DFT results

LAK on r2SCAN geometries predicts that an In atom (bonded to 5 O; 3.42 Å from the defect) at an O vacancy (charge +2; the missing O was bonded to 1 In, 1 Ga and 1 Zn; nearest metals Zn at 2.3 Å, In at 2.6 Å, Ga at 2.7 Å, Zn at 3.2 Å and In at 3.4 Å) in glassy InGaZnO4 (remark: such values missed their lab check, which had only other elements; a learned potential made the glass) has a quadrupole coupling constant C_Q of ¹¹⁵In of 237 MHz.
RPA@PBEsol//r2SCAN+rVV10 gives H2O on the (101) surface of α-cristobalite SiO2 carrying 4.9 OCH3 groups per nm² (molecular adsorption, coverage 0.61 nm⁻²) (remark: not checked against measurements; at best metastable, as a reacted form is lower in r2SCAN+rVV10) an E_slab+ads − E_slab − E_ads,free of -0.35 eV.